Calculated properties

When an adlayer of WCp on Si-terminated tetragonal WSi2(112) (surface cell area 1.66 nm²) is calculated with rev-vdW-DF2 (remark: not checked against measurements; a forced packing, past saturation), the E_form per adsorbate (mean, 4.8 nm⁻², reference states W(s), CH4(g), H2(g)) is 5.14 eV.

We ran optB88-vdW//rev-vdW-DF2 on an ε-TaN(10-11) slab with a layer of I adatoms on its N-terminated surface (surface cell area 1.12 nm²) (remark: not checked against measurements) and found that its E_form per adsorbate (mean, 0.9 nm⁻², I2(g) reference) is -2.72 eV, its E_form per adsorbate (mean, 1.8 nm⁻², I2(g) reference) is -2.74 eV, its E_form per adsorbate (mean, 2.7 nm⁻², I2(g) reference) is -2.74 eV, its E_form per adsorbate (mean, 3.6 nm⁻², I2(g) reference) is -2.75 eV, its E_form per adsorbate (mean, 4.5 nm⁻², I2(g) reference) is -2.44 eV and its E_form per adsorbate (mean, 5.4 nm⁻², I2(g) reference) is -2.23 eV.

We ran RPBE//rev-vdW-DF2 on NH2(ads) on HfN(100), mixed Hf–N termination (surface cell area 1.03 nm²) (remark: not checked against measurements; the surface itself rearranges; the program warned about an electronic state) and found that its average formation energy per adsorbate with respect to NH3 and H2 gases, 12.7 adsorbates/nm² is -0.36 eV, its average formation energy per adsorbate with respect to NH3 and H2 gases, 13.6 adsorbates/nm² is -0.16 eV and its average formation energy per adsorbate with respect to NH3 and H2 gases, 14.6 adsorbates/nm² is 0.05 eV.

We ran optB88-vdW//rev-vdW-DF2 on layer of O adatoms on the (111) surface of Pt (surface cell area 1.29 nm²) (remark: the surface itself rearranges; at best metastable in rev-vdW-DF2) and found that its E_form per adsorbate (mean, 11.7 nm⁻², O2(g) reference) is -0.71 eV.

When NbSi2(10-12)-Si surface carrying an atomic N adlayer (surface cell area 1.53 nm²) is calculated with optB88-vdW//rev-vdW-DF2 (remark: not checked against measurements), the E_form per adsorbate (mean, 0.7 nm⁻², N2(g) reference) is -1.30 eV.

We ran r²SCAN+rVV10//rev-vdW-DF2 on an adlayer of BH on Co(0001) (0.85 nm² cell) (remark: not checked against measurements) and found that its average formation energy per adsorbate with respect to BH3 and H2 gases, 1.2 adsorbates/nm² is -1.02 eV and its average formation energy per adsorbate with respect to BH3 and H2 gases, 4.7 adsorbates/nm² is -1.53 eV.

When CHC(ads) on RhAl(110), mixed Al–Rh termination (surface cell area 1.01 nm²) is calculated with r²SCAN+rVV10//rev-vdW-DF2 (remark: not checked against measurements), the average formation energy per adsorbate with respect to CH4 and H2 gases, 8.9 adsorbates/nm² is 4.26 eV and the average formation energy per adsorbate with respect to CH4 and H2 gases, 11.9 adsorbates/nm² is 4.72 eV.

We ran r²SCAN+rVV10//rev-vdW-DF2 on Mo3Si(110)-Si surface carrying an atomic Mo adlayer (surface cell area 1.35 nm²) (remark: not checked against measurements) and found that its mean formation energy per adsorbate under Mo-rich conditions (μ_Mo of the bulk solid) at 0.7 nm⁻² is 1.27 eV and its mean formation energy per adsorbate under Mo-rich conditions (μ_Mo of the bulk solid) at 17.7 nm⁻² is 0.40 eV.

We ran optB88-vdW//rev-vdW-DF2 on an adlayer of OH on Al-terminated γ-TiAl(110) (1.37 nm² cell) (remark: not checked against measurements) and found that its average formation energy per adsorbate with respect to H2O and H2 gases, 0.7 adsorbates/nm² is -1.35 eV, its average formation energy per adsorbate with respect to H2O and H2 gases, 2.2 adsorbates/nm² is -1.54 eV, its average formation energy per adsorbate with respect to H2O and H2 gases, 8.8 adsorbates/nm² is -1.58 eV, its average formation energy per adsorbate with respect to H2O and H2 gases, 11.0 adsorbates/nm² is -1.58 eV and its average formation energy per adsorbate with respect to H2O and H2 gases, 13.1 adsorbates/nm² is -1.56 eV.

We ran RPBE//rev-vdW-DF2 on surface-bound CN on the (211) facet of iridium (surface cell area 1.09 nm²) (remark: the surface itself rearranges; may be far too high, as forms that rebuild the surface were set aside) and found that its ΔEf per adsorbate at θ = 16.4 nm⁻² (ref. CH4(g), NH3(g), H2(g)) is 3.96 eV.

We ran optB88-vdW//rev-vdW-DF2 on a β-Mo2N(001) slab with a layer of F adatoms on its Mo/N-terminated surface (surface cell area 1.08 nm²) (remark: not checked against measurements) and found that its E_form per adsorbate (mean, 0.9 nm⁻², F2(g) reference) is -4.22 eV, its E_form per adsorbate (mean, 3.7 nm⁻², F2(g) reference) is -4.19 eV, its E_form per adsorbate (mean, 5.6 nm⁻², F2(g) reference) is -4.17 eV, its E_form per adsorbate (mean, 9.3 nm⁻², F2(g) reference) is -3.98 eV, its E_form per adsorbate (mean, 11.1 nm⁻², F2(g) reference) is -3.94 eV and its E_form per adsorbate (mean, 13.0 nm⁻², F2(g) reference) is -3.72 eV.

We ran r²SCAN+rVV10//rev-vdW-DF2 on surface-bound CH3C on the (211) facet of rhodium (surface cell area 1.07 nm²) (remark: the slab's lower magnetic state isn't used) and found that its average formation energy per adsorbate with respect to CH4 and H2 gases, 0.9 adsorbates/nm² is 1.00 eV, its average formation energy per adsorbate with respect to CH4 and H2 gases, 2.8 adsorbates/nm² is 0.99 eV, its average formation energy per adsorbate with respect to CH4 and H2 gases, 3.7 adsorbates/nm² is 1.02 eV, its average formation energy per adsorbate with respect to CH4 and H2 gases, 5.6 adsorbates/nm² is 1.09 eV, its average formation energy per adsorbate with respect to CH4 and H2 gases, 7.5 adsorbates/nm² is 1.20 eV and its average formation energy per adsorbate with respect to CH4 and H2 gases, 8.4 adsorbates/nm² is 1.34 eV.

We ran rev-vdW-DF2 on a layer of CH3O adsorbed on the silicon-terminated (021) face of C49-TiSi2 (indexed with a < c < b) (surface cell area 1.36 nm²) (remark: not checked against measurements; the surface itself rearranges; may be far too high, as forms that rebuild the surface were set aside) and found that its ΔEf per adsorbate at θ = 12.5 nm⁻² (ref. CH4(g), H2O(g), H2(g)) is 0.51 eV.

We ran optB88-vdW//rev-vdW-DF2 on F adlayer on the mixed Co/Si-terminated CoSi2(110) surface (surface cell area 1.21 nm²) (remark: not checked against measurements; the surface itself rearranges; lies above a mixture of thinner and denser layers in rev-vdW-DF2; may be far too high, as forms that rebuild the surface were set aside) and found that its E_form per adsorbate (mean, 14.0 nm⁻², F2(g) reference) is -3.70 eV.

When an adlayer of CN on Al-terminated θ-CuAl2(001) (1.46 nm² cell) is calculated with RPBE//rev-vdW-DF2 (remark: not checked against measurements; the surface itself rearranges), the ΔEf per adsorbate at θ = 4.1 nm⁻² (ref. CH4(g), NH3(g), H2(g)) is 2.64 eV and the ΔEf per adsorbate at θ = 6.8 nm⁻² (ref. CH4(g), NH3(g), H2(g)) is 2.83 eV.

When a layer of adsorbed I atoms on Si-terminated ZrSi2(021) (c < a < b setting) (surface cell area 0.92 nm²) is calculated with rev-vdW-DF2 (remark: not checked against measurements; the surface itself rearranges; at best metastable in rev-vdW-DF2), the E_form per adsorbate (mean, 7.6 nm⁻², I2(g) reference) is -1.28 eV.